Simulation summary

compound & symmetry & method & states at the Fermi level [per eV per atom] \\
\hline
Ti6Zn7 & No. 166 & r²SCAN & 0.60 \\
La5IrIn2 & No. 55 & r²SCAN & 0.94 \\
BaPd4SbAs2 & P4/mmm & r²SCAN & 0.47 \\
Sc2ZnB6 & Pbam & r²SCAN & 0.19 \\
Sr2PtCu3Sn4 & No. 115 & r²SCAN & 0.41 \\
Rb5Pu2F12 & C2/m & r2SCAN+U & 0.50 \\
LaYIn2 & No. 47 & r²SCAN & 0.54 \\
AgAu12Zn3 & No. 123 & r²SCAN & 0.30 \\
Al6C3N2 & No. 166 & r²SCAN & 0.050 \\
Zr2Pd4Pt & No. 12 & r²SCAN & 0.34 \\
LaMg16Al12 & No. 217 & r²SCAN & 0.38 \\
Ca2Ni3PtSi4 & No. 115 & r²SCAN & 0.47 \\